Calculated properties

r2SCAN+SOC run on monoclinic WP4 (C2/c, #15), (001) facet, 10.9 Å film finished: E_surf = 1.03 J m-2
r2SCAN+rVV10 run on Co (Fm-3m), W substituting for Co, 1 in 27 (remark: doubtful) finished: total spin moment m_s of the cell = 45.28 μB
PBEsol run on monoclinic EuPt2Si2 (C2/m, #12) finished: length of lattice vector a = 5.597 Å, lattice parameter b = 9.961 Å, lattice constant c = 4.183 Å
r2SCAN run on rhombohedral Y2SiSe (R-3m, #166), (11-20) facet, 6.1 Å film finished: average nearest-neighbor distance ⟨d_NN⟩ = 2.843 Å, film thickness (nucleus to nucleus) = 4.378 Å, closest atom–atom distance = 2.765 Å
PBEsol run on trigonal Sr2NiCu3Si2 (P3m1, #156) finished: E_f = -0.36 eV per atom
r2SCAN run on BaFeNiP2 (Imm2), Cs substituting for Ba, 1 in 6 finished: N(E) within ~0.4 eV of E_F = 0.497 states/eV per atom, total spin moment m_s of the cell = 0.000 μB, largest local magnetic moment (spin contribution) = 2.410 μB
r2SCAN run on tetragonal CaSc2In3 (P4/mmm, #123) finished: E_f = -0.53 eV per atom
r2SCAN run on ZrPS (P4/nmm), (100) surface, 5.3 Å film finished: N(E) within ~0.2 eV of E_F = 0.329 states/eV per atom